Ni2Co3Fe in P2/m was studied in PET-OMat-S (machine-learned potential), where its mean atomic volume equals 11.0 A^3/atom.
Within DFT (PBEsol), Ba3GeO in Imma (remark: without LO-TO splitting) is found to have an ω_max(Γ) of 304 cm-1.
Within r2SCAN0, AlClBr2 in P1 is found to have a computed VBM–CBM gap of 6.26 eV.
Within DD-r2SCANH, SiSSe in C2/m is found to have a computed smallest direct gap of 4.789 eV.
Within rev-vdW-DF2, Mo3SnS6Te2 in P3m1 is found to have a DOS within ~0.4 eV of EF of 0.148 states/eV per atom.
Within GFN1-xTB (tight binding), ordered Ge0.125Si0.875C in F-43m is found to have a B0 of 200 GPa.
Within r2SCAN+SOC, Nb3TiC4 in Pm-3m is found to have a DOS within ~0.2 eV of EF of 0.319 states/eV per atom.
fluorite-type In2Au (+0.5% isotropic strain within the (110) plane) was studied in MACE-MPA-0 (machine-learned potential) (remark: without LO-TO splitting), where its ω_max(Γ) equals 107 cm-1.